Calculated properties

1. C interstitial near the interface of SiO2 on the (0001) and (000-1) faces of 4H-SiC, model 3, 0.6 Å into the amorphous SiO2 from interface 2, the C face, (000-1), of 4H-SiC against SiO2, bonded to 1 C + 1 O at charge +2, bonded to 1 C + 1 H + 2 Si at charge -2: HSE06 (remark: one site in one model; includes a wider rearrangement of the stack; the defect moves or rebonds away from this site; not converged with the cell's size; this method missed its lab check) effective correlation energy U (charge +1) 0.58 eV, effective correlation energy U (charge 0) 1.92 eV
2. reaction Cu(cod)* → Cu* + cod* on Al/Cu-terminated θ-CuAl2(101), cod: 1,5-cyclooctadiene: rev-vdW-DF2 (remark: this method missed its lab check; the saddle has no imaginary mode on a rigid slab; an earlier saddle may be higher) activation barrier from the adsorbed reactant 0.11 eV